Simulation summary

## a free-standing (001) film of 12 cation layers cut from polar orthorhombic (Pca21) HfO2, polar axis c, with 2 H2O taken up on each face and 1 × (H⁺ taken off on the positive face and H⁺ added on the negative face) per 26 Å² cell
r2SCAN+rVV10 results
remark: not checked against measurements
effective coordination number in cation layer 1 (counted from the polarization's positive face): 6.8
effective coordination number in cation layer 2 (counted from the polarization's positive face): 6.8
effective coordination number in cation layer 3 (counted from the polarization's positive face): 6.8
effective coordination number in cation layer 4 (counted from the polarization's positive face): 6.8
effective coordination number in cation layer 5 (counted from the polarization's positive face): 6.8
effective coordination number in cation layer 6 (counted from the polarization's positive face): 6.8

## polar o-phase (Pca21) ZrO₂ (001) film with 6 layers of metal ions and vacuum on both sides, polar axis along c, 1×2 supercell, 1 O²⁻ transferred from the negative to the positive surface per 53 Å²
r2SCAN+rVV10 results
remark: not checked against measurements
effective coordination number in cation layer 1 (counted from the polarization's positive face): 4.8
effective coordination number in cation layer 2 (counted from the polarization's positive face): 6.6
effective coordination number in cation layer 3 (counted from the polarization's positive face): 6.8
effective coordination number in cation layer 4 (counted from the polarization's positive face): 6.7
effective coordination number in cation layer 5 (counted from the polarization's positive face): 6.4
effective coordination number in cation layer 6 (counted from the polarization's positive face): 5.1

## a free-standing (101) film of 5 cation layers cut from tetragonal (P42/nmc) Hf0.5Zr0.5O2, indexed on a 3.6 × 3.6 × 5.2 Å cell, Hf and Zr in alternate planes, with 3 HCl taken up on each face per 45 Å² cell
r2SCAN+rVV10 results
remark: not checked against measurements; it may have no barrier to the lower form; sensitive to the arrangement of H; only metastable
effective coordination number in cation layer 1 (counted from the face with the higher vacuum level): 6.2
effective coordination number in cation layer 2 (counted from the face with the higher vacuum level): 6.2
effective coordination number in cation layer 3 (counted from the face with the higher vacuum level): 6.3
effective coordination number in cation layer 4 (counted from the face with the higher vacuum level): 6.2
effective coordination number in cation layer 5 (counted from the face with the higher vacuum level): 6.0